First-principles data

LaGd3Y4Bi4 [C2/m, no. 12] was studied in r2SCAN meta-GGA, where its near-Fermi-level density of states (DOS, window half-width ≈ 0.4 eV) equals 0.695 states/eV per atom, its spin polarisation in the vicinity of the Fermi level equals -2.24 %, its largest local spin magnetic moment μ_spin equals 7.737 μB and its formation energy referenced to the I4/mmm phases of LaYBi and GdYBi equals 8.7 meV per atom.

Within OFR2, MnCu [P4/mmm, no. 123] is found to have a near-Fermi-level density of states (DOS, window half-width ≈ 0.4 eV) of 0.619 states/eV per atom and a largest local spin magnetic moment μ_spin of 3.428 μB.

Within HSE06 hybrid DFT, Cu3Sn [Immm, no. 71] is found to have a near-Fermi-level density of states (DOS, window half-width ≈ 0.4 eV) of 0.193 states/eV per atom.

Within MS-B86bl, InTaSe4 [P2/c] is found to have a near-Fermi-level density of states (DOS, window half-width ≈ 0.4 eV) of 0.179 states/eV per atom.

Within AM05, ZrNi3 [Fmmm, no. 69] is found to have a near-Fermi-level density of states (DOS, window half-width ≈ 0.4 eV) of 0.917 states/eV per atom.

VIr2Rh [P4/mmm, no. 123] was studied in r2SCAN meta-GGA, where its near-Fermi-level density of states (DOS, window half-width ≈ 0.4 eV) equals 0.598 states/eV per atom, its ω_max(Γ) of the simulation cell equals 261.4 1/cm and its formation energy referenced to the Pm-3m phases of VIr3 and VRh3 equals -7.552 meV per atom.

Co6Zn3SiGe2 [Cmmm, no. 65] was studied in HISS, where its near-Fermi-level density of states (DOS, window half-width ≈ 0.4 eV) equals 0.327 states/eV per atom and its formation energy referenced to the P4/mmm phases of Co2ZnSi and Co2ZnGe equals 8.362 meV per atom.

Rh4NiPtAl6 [I4/mmm] was studied in r2SCAN meta-GGA, where its near-Fermi-level density of states (DOS, window half-width ≈ 0.4 eV) equals 0.409 states/eV per atom.

Within DFT (PBEsol), Sc4Nb3VSi4 [I-42m, no. 121] is found to have a near-Fermi-level density of states (DOS, window half-width ≈ 0.4 eV) of 0.810 states/eV per atom and an ω_max(Γ) of the simulation cell of 341.1 1/cm.

Within TM, Zr2Si [I4/mcm, no. 140] is found to have a near-Fermi-level density of states (DOS, window half-width ≈ 0.4 eV) of 0.568 states/eV per atom.

Within HSE06 hybrid DFT, MgCu4P2 [P4_2/mnm, no. 136] (biaxially strained by -1.6% in the (001) plane) is found to have a near-Fermi-level density of states (DOS, window half-width ≈ 0.4 eV) of 0.081 states/eV per atom, a strain energy of 3.824 meV per atom and a ⟨σ_∥⟩ (tension positive) of -2.916 GPa.

Within HSE06 hybrid DFT, PdAuIn2 [P-3m1] is found to have a near-Fermi-level density of states (DOS, window half-width ≈ 0.4 eV) of 0.345 states/eV per atom.

YAl3Hf2N4 [Cm, no. 8] was studied in rVV10, where its near-Fermi-level density of states (DOS, window half-width ≈ 0.4 eV) equals 0.324 states/eV per atom, its arithmetic mean of the Voigt and Reuss shear moduli equals 64.88 GPa, its Hill-averaged Young's modulus equals 164.9 GPa, its ω_max(Γ) of the simulation cell equals 562.5 1/cm, its Poisson's ratio ν_H in the Hill approximation equals 0.271 and its polycrystalline longitudinal sound velocity equals 5.341 km/s.

Sc4As3S [Cmmm, no. 65] was studied in BEEF-vdW, where its near-Fermi-level density of states (DOS, window half-width ≈ 0.4 eV) equals 0.288 states/eV per atom.

Within WC, ZrTiN [Cmmm, no. 65] is found to have a near-Fermi-level density of states (DOS, window half-width ≈ 0.4 eV) of 0.566 states/eV per atom.

Within r2SCAN meta-GGA, CaYIr4 [F-43m, no. 216] is found to have a near-Fermi-level density of states (DOS, window half-width ≈ 0.4 eV) of 0.743 states/eV per atom.